Simulation summary

Formula, Case, Functional, Remark, Reactant adsorption energy (negative if bound) [eV], E_rxn (non-interacting reactants to non-interacting products) [eV], "Energy of the adsorbed products relative to the separated reactants, prior to desorption [eV]", Energy cost of releasing the product molecule from the surface into the gas phase [eV]
H-terminated Si(111) (one H per surface Si atom), "reaction Si-H* + ZrCl4 → Si-ZrCl3* + HCl (ligand exchange on a hydrogen-ended surface), slab area 1.15 nm² per cell", HSE06-D3(BJ)//r²SCAN+rVV10 with a CCSD(T) cluster correction, not checked against measurements, -0.52, 1.21, 1.08, 0.12